Calculated properties

Task: estimate the DFT-PBEsol result for TiTaIrNi5 [#25].
Answer: Voigt–Reuss–Hill shear modulus 118.2 GPa, VRH Young's modulus 305.1 GPa, VRH Poisson's ratio 0.291, aggregate compressional wave velocity VP 5.723 km/s, S-wave velocity of the polycrystalline material 3.109 km/s and Debye temperature (elastic) 449.4 K